Simulation summary

According to DD-PBE0 on HSE06 geometries, hafnium substituting for silicon paired with zirconium substituting for silicon (Hf_Si–Zr_Si) in low quartz (SiO2) (charge +1, spin 1/2, about C1 symmetry, nucleus: O with 1 Hf at 2.08 Å and 1 Zr at 2.19 Å, with the most spin) has a ¹⁷O hyperfine coupling (Axx + Ayy + Azz)/3 of -51.9 MHz, a ¹⁷O anisotropic HFCC A_aniso (A∥ = A_iso + 2A_aniso) of -133 MHz, a CQ(¹⁷O) of -15.9 MHz and a Voronoi atomic spin population ρ of 0.933 electrons.

At the HSE level, chlorine substituting for oxygen paired with an oxygen interstitial (Cl_O–O_i) in monoclinic ZrO2 (charge -2, spin 1/2, on the O site with 3 Zr at a mean 2.09 Å, about C1 symmetry, nucleus: O with 3 Zr at 2.10 to 2.19 Å and 1 O at 2.37 Å, part of the defect, 3.4 Å from the atom with the most spin) shows a ¹⁷O hyperfine coupling (Axx + Ayy + Azz)/3 of -3.29 MHz, a ¹⁷O anisotropic HFCC A_aniso (A∥ = A_iso + 2A_aniso) of -0.88 MHz, a CQ(¹⁷O) of -1.78 MHz, an asymmetry parameter of the electric-field-gradient (EFG) tensor of 0.36, a Voronoi atomic spin population ρ of 0.009 electrons and a local p-channel spin population (PAW-sphere projection) of 0.003 electrons.

At the PBEsol on HSE06 geometries level, ruthenium substituting for germanium (Ru_Ge) in argutite (GeO2) (charge +1, spin 3/2, about D2h symmetry, nucleus: O with 2 Ge at 1.89 Å and 1 Ru at 1.94 Å, 1.94 Å from the atom with the most spin, mean of 2 alike) (remark: not a gapped ground state in this method) shows a ¹⁷O hyperfine coupling (Axx + Ayy + Azz)/3 of -0.04 MHz, a ¹⁷O anisotropic HFCC A_aniso (A∥ = A_iso + 2A_aniso) of -4.22 MHz, a CQ(¹⁷O) of 6.80 MHz and a Voronoi atomic spin population ρ of 0.103 electrons.

At the HSE level, nitrogen substituting for oxygen paired with an indium vacancy defect (N_O–Vac_In) in monoclinic ZnGaInO4 (space group P2/m) (Ga and Zn ordered in rows, charge -1, spin 1/2, on the In site with 6 O at a mean 2.19 Å and the O site with 1 Ga and 3 In at a mean 2.15 Å, about C1 symmetry, nucleus: O with 1 N at 1.35 Å, 1 Zn at 2.10 Å and 1 In at 2.31 Å, part of the defect, 1.35 Å from the atom with the most spin) (remark: this charge is never the stable one) shows a ¹⁷O hyperfine coupling (Axx + Ayy + Azz)/3 of -32.9 MHz, a ¹⁷O anisotropic HFCC A_aniso (A∥ = A_iso + 2A_aniso) of -45.5 MHz, a CQ(¹⁷O) of -11.5 MHz, an asymmetry parameter of the electric-field-gradient (EFG) tensor of 0.32, a Voronoi atomic spin population ρ of 0.254 electrons and a site-projected net spin of s character (PAW sphere) of 0.005 electrons.

At the DD-PBE0 on HSE06 geometries level, lanthanum substituting for hafnium paired with an oxygen vacancy defect (La_Hf–Vac_O) in zircon-type HfSiO4 (charge 0, spin 1/2, about Cs symmetry, nucleus: O with 1 Si at 1.64 Å and 2 Hf at 2.11 to 2.32 Å, 3.29 Å from the atom with the most spin, mean of 2 alike) (remark: this charge is never the stable one) shows a ¹⁷O hyperfine coupling (Axx + Ayy + Azz)/3 of -4.77 MHz, a ¹⁷O anisotropic HFCC A_aniso (A∥ = A_iso + 2A_aniso) of -1.83 MHz and a Voronoi atomic spin population ρ of 0.021 electrons.

At the DD-PBE0 on HSE06 geometries level, silicon substituting for aluminum paired with yttrium substituting for aluminum (Si_Al–Y_Al) in alpha-Al2O3 (space group R-3c) (charge 0, spin 1/2, about C3 symmetry, nucleus: O with 4 Al at 1.86 to 2.00 Å, 4.91 Å from the atom with the most spin, mean of 3 alike) (remark: this charge is never the stable one) shows a ¹⁷O hyperfine coupling (Axx + Ayy + Azz)/3 of -2.85 MHz, a ¹⁷O anisotropic HFCC A_aniso (A∥ = A_iso + 2A_aniso) of -0.53 MHz, a CQ(¹⁷O) of 2.90 MHz and a Voronoi atomic spin population ρ of 0.003 electrons.

According to r²SCAN on HSE06 geometries, magnesium substituting for hafnium paired with a copper interstitial defect (Mg_Hf–Cu_i) in monoclinic HfO2 (space group P21/c) (charge 0, spin 1/2, about C1 symmetry, nucleus: O with 1 Cu at 1.95 Å and 3 Hf at 2.14 to 2.22 Å, 1.95 Å from the atom with the most spin) (remark: in a test radical the isotropic part was over 25% off the all-electron value) has a ¹⁷O hyperfine coupling (Axx + Ayy + Azz)/3 of -44.1 MHz and a ¹⁷O anisotropic HFCC A_aniso (A∥ = A_iso + 2A_aniso) of -16.8 MHz.

According to HSE, aluminum substituting for yttrium paired with a hydrogen interstitial defect (Al_Y–H_i) in bixbyite Y2O3 (charge 0, spin 1/2, on the Y site with 6 O at a mean 2.28 Å, about C1 symmetry, nucleus: O with 4 Y at 2.23 to 2.31 Å and 1 H at 2.49 Å, 2.49 Å from the atom with the most spin) (remark: this charge is never the stable one) has a ¹⁷O hyperfine coupling (Axx + Ayy + Azz)/3 of -10.4 MHz, a ¹⁷O anisotropic HFCC A_aniso (A∥ = A_iso + 2A_aniso) of -5.82 MHz, a CQ(¹⁷O) of -0.52 MHz, an asymmetry parameter of the electric-field-gradient (EFG) tensor of 0.86, a Voronoi atomic spin population ρ of 0.032 electrons and a site-projected net spin of s character (PAW sphere) of 0.001 electrons.

According to PBEsol on HSE06 geometries, silver substituting for gallium (Ag_Ga) in β-Ga2O3 (space group C2/m) (charge +1, spin 1/2, on the Ga site with 6 O at a mean 2.00 Å, about C1 symmetry, nucleus: O with 2 Ga at 1.87 to 2.00 Å and 1 Ag at 2.00 Å, 3.23 Å from the atom with the most spin) has a ¹⁷O hyperfine coupling (Axx + Ayy + Azz)/3 of -13.6 MHz, a ¹⁷O anisotropic HFCC A_aniso (A∥ = A_iso + 2A_aniso) of -8.53 MHz and a Voronoi atomic spin population ρ of 0.050 electrons.

At the r²SCAN on HSE06 geometries level, Ta on Hf's site in HfZrO4 (space group Pc) (polar orthorhombic phase, Hf and Zr in alternate (001) planes, charge -2, spin 1/2, about C1 symmetry, nucleus: O with 2 Hf at 2.13 to 2.26 Å and 2 Zr at 2.15 to 2.25 Å, 3.7 Å from the atom with the most spin) (remark: this charge is never the stable one; in a test radical the isotropic part was over 25% off the all-electron value) shows a ¹⁷O hyperfine coupling (Axx + Ayy + Azz)/3 of -8.27 MHz and a ¹⁷O anisotropic HFCC A_aniso (A∥ = A_iso + 2A_aniso) of -1.69 MHz.

According to PBEsol on HSE06 geometries, oxygen substituting for arsenic paired with silicon substituting for arsenic (O_As–Si_As) in cubic GaAs (charge -1, spin 1/2, about C1 symmetry, nucleus: O with 3 Ga at 1.98 to 2.04 Å, part of the defect, 3.05 Å from the atom with the most spin) (remark: this charge is never the stable one) has a ¹⁷O hyperfine coupling (Axx + Ayy + Azz)/3 of -130 MHz, a ¹⁷O anisotropic HFCC A_aniso (A∥ = A_iso + 2A_aniso) of -5.17 MHz, a CQ(¹⁷O) of 6.27 MHz and a Voronoi atomic spin population ρ of 0.080 electrons.

According to PBEsol on HSE06 geometries, Os on Zn's site in wurtzite ZnO (space group P63mc) (charge +3, spin 1/2, about Cs symmetry, nucleus: O with 1 Os at 2.02 Å and 3 Zn at 2.06 to 2.08 Å, 2.02 Å from the atom with the most spin) has a ¹⁷O hyperfine coupling (Axx + Ayy + Azz)/3 of -2.37 MHz, a ¹⁷O anisotropic HFCC A_aniso (A∥ = A_iso + 2A_aniso) of -9.51 MHz, a CQ(¹⁷O) of -3.32 MHz and a Voronoi atomic spin population ρ of 0.063 electrons.

At the PBEsol on HSE06 geometries level, Cd on Ti's site in tetragonal SrTiO3 (space group I4/mcm) (charge -1, spin 1/2, about C1 symmetry, nucleus: O with 1 Ti at 1.91 Å, 1 Cd at 2.22 Å and 2 Sr at 2.45 to 2.51 Å, 2.24 Å from the atom with the most spin) (remark: this charge is never the stable one; some of the distortion may be the host's own) shows a ¹⁷O hyperfine coupling (Axx + Ayy + Azz)/3 of -23.3 MHz, a ¹⁷O anisotropic HFCC A_aniso (A∥ = A_iso + 2A_aniso) of -55.3 MHz, a CQ(¹⁷O) of -7.33 MHz and a Voronoi atomic spin population ρ of 0.354 electrons.

According to DD-PBE0 on HSE06 geometries, B on Mg's site next to N on O's site in MgO (space group Fm-3m) (charge +1, spin 1/2, about Cs symmetry, nucleus: O with 1 B at 1.41 Å and 4 Mg at 2.16 to 2.25 Å, 2.44 Å from the atom with the most spin, mean of 2 alike) (remark: this charge is never the stable one) has a ¹⁷O hyperfine coupling (Axx + Ayy + Azz)/3 of -6.63 MHz, a ¹⁷O anisotropic HFCC A_aniso (A∥ = A_iso + 2A_aniso) of -6.47 MHz, a CQ(¹⁷O) of -4.14 MHz and a Voronoi atomic spin population ρ of 0.033 electrons.

At the HSE level, Ir on Ti's site in rutile TiO2 (space group P42/mnm) (charge +1, spin 1, about D2h symmetry, nucleus: O with 1 Ir at 1.91 Å and 2 Ti at 2.04 to 2.05 Å, 1.91 Å from the atom with the most spin, mean of 2 alike) shows a ¹⁷O hyperfine coupling (Axx + Ayy + Azz)/3 of -5.22 MHz, a ¹⁷O anisotropic HFCC A_aniso (A∥ = A_iso + 2A_aniso) of -7.81 MHz, a CQ(¹⁷O) of -4.47 MHz, an asymmetry parameter of the electric-field-gradient (EFG) tensor of 0.36, a Voronoi atomic spin population ρ of 0.178 electrons and a site-projected net spin of s character (PAW sphere) of 0.002 electrons.